We ran r²SCAN+rVV10 on a surface Hf atom (bonded to 6 O and H; 1.4 Å below the adsorbate-free surface's top heavy atom) beside intact adsorbed SiH3(NiPr2) on clean (-111)-oriented monoclinic HfO2 surface (adsorbed at a surface density of 0.76 × 10¹⁴ per cm²) (remark: at best metastable, as a reacted form is lower) and found that its min. Hf-O bond distance is 2.09 angstrom, its largest bond length d(Hf–O) is 2.15 angstrom and its bonded Hf–H distance is 2.16 angstrom.